With HISS, we obtain for V_O in amorphous In-Si-O (In:Si = 14:1 at. ratio) (19 sampled sites that can trap electrons, Fermi level at the conduction band minimum) (remark: a learned potential made the glass; not checked against measurements) a site fraction with stable q = +2 of 79 % and a site fraction with stable q = 0 of 21 %.